Formula	Symmetry	Case	Functional	Remark	Specific surface energy [J/m^2]	observed
orthorhombic GeNiRuSi(010) surface	Pmn2_1	5.5 Å slab	PBEsol	-	2.45	-
tetragonal zirconium(IV) oxide(100) surface	-	5.4 Å slab	PBEsol	doubtful: it includes the strain energy of another functional's geometry	1.77	ZrO2 (tetragonal, P42/nmc): mean surface energy 0.9 J/m² (powder, nanostructure, surface enthalpy, nanocrystalline, area from XRD crystallite size, oxide melt solution calorimetry)
CsCl-type RuSi	Pm-3m	(110) surface, 16.5 Å film	LDA	doubtful: it includes the strain energy of another functional's geometry	1.99	-
CoPd	R-3m	(11-20) surface, 6.7 Å film	PBE	-	1.68	-
trigonal IMgPZn(11-20) surface	P3m1	8.5 Å slab	PBE	doubtful: it includes the strain energy of another functional's geometry	0.27	-
α-MoSi2	I4/mmm	(001) surface, 11.7 Å film	SevenNet-l3i5 (machine-learned potential)	-	1.68	-
SnSe2	I-42d	(110) surface, 17.8 Å film	PBE	-	0.41	-
rhombohedral AlBP2(11-20) surface	R3m	5.3 Å slab	PBEsol	-	0.77	-